Formula	Space group	System	Functional	Remark	Result
beta-Ga2O3	C2/m	N on O's site next to interstitial H, charge +1, spin 1/2, on the O site with 3 Ga at a mean 1.87 Å, about C1 symmetry, nucleus: Ga with 4 O at 1.81 to 1.88 Å, 3.4 Å from the atom with the most spin	HSE	this charge is never the stable one	⁶⁹Ga quadrupole coupling constant -24.0 MHz; EFG asymmetry (Vxx − Vyy)/Vzz 0.85; N↑ − N↓ in the atom's Voronoi cell -0.001 electrons; local p-channel spin population (PAW-sphere projection) -0.001 electrons
Se-site Br in free-standing 1T-PtSe2 single layer	-	-	rev-vdW-DF2	such values missed their lab check	(+/0) donor level above the valence band 0.66 eV; (+/0) donor level below the conduction band 0.65 eV; defect level ε(+1/0) with respect to the vacuum level -5.21 eV; (0/-) acceptor level above the valence band 1.52 eV; (0/-) acceptor level below the conduction band -0.21 eV; defect level ε(0/-1) with respect to the vacuum level -4.34 eV
amorphous InGaZnO4	-	Ga atom (bonded to 4 O; 3.24 Å from the defect) at an O vacancy (charge 0; the missing O was bonded to 3 In and 1 Zn; nearest metals Zn at 1.6 Å, In at 2.0 Å, In at 2.3 Å, In at 2.5 Å and Zn at 3.0 Å)	r²SCAN	not checked against measurements; a learned potential made the glass; with the core hole its sign may differ	initial-state ΔBE(Ga 1s) vs. the Ga mean in the defect-free film 0.04 eV; initial-state Ga 1s core-level shift (CLS) from the same atom's binding energy in the pristine structure 0.04 eV
an adlayer of chd on Ir(111)	-	1.61 nm² cell, chd: 1,3-cyclohexadiene	optB88-vdW//rev-vdW-DF2	not checked against measurements; at best metastable in rev-vdW-DF2; a forced packing, past saturation	average E_ads at 4.3 adsorbates/nm², negative for exothermic adsorption -0.89 eV; average E_ads at 5.6 adsorbates/nm², negative for exothermic adsorption 0.35 eV
InP (indium phosphide)	-	Li substituting for In (Li_In), net spin 0 μB at charge 0 and 1 μB at charge -1	DD-r2SCAN	one charge would lose its carrier to a band	(0/-) acceptor level above the valence band -0.06 eV; (0/-) acceptor level below the conduction band 1.54 eV
Ge	-	Cr at a substitutional site (Cr_Ge), charge -1, 3 unpaired electrons	HSE	from a small supercell, whose images affect the defect strongly	shortest Cr–Ge interatomic distance 2.46 Å; Cr–Ge stretching force constant for the nearest Ge atom 7.6 eV/Å²; Cr–Ge distance (2nd to 4th nearest Ge atoms) 2.46 Å; k_stretch(Cr–Ge) for the 2nd–4th closest Ge atoms to Cr 6.6 eV/Å²
amorphous InGaZnO_x (In/Ga/Zn molar ratio 1/2/1)	-	In atom (neighbours O at 2.07, 2.09, 2.14, 2.18 and 2.28 Å; nearest metal Ga at 2.88 Å; 2.44 Å from the defect) at interstitial H (charge +1; as a hydroxyl; nearest metals Zn at 2.4 Å, Ga at 2.4 Å, In at 2.4 Å, Ga at 2.8 Å and In at 2.8 Å)	LAK on r2SCAN geometries	such values missed their lab check, which had only other elements; a learned potential made the glass	¹¹⁵In NMR quadrupolar coupling parameter C_Q 304 MHz; electric-field-gradient (EFG) asymmetry η 0.87
wurtzite ZnO doped with 41.7% Cd on the cation sites	-	stress-free, one quasi-random Zn28Cd20O48 cell, uniform polarization reversal through the layered hexagonal structure	r²SCAN	the same calculation in r2SCAN+rVV10 missed its lab check; real films switch at far lower fields	intrinsic switching field from the maximum slope of the energy path, forward 13.5 MV/cm; intrinsic coercive field from the maximum slope of the switching path, backward 13.7 MV/cm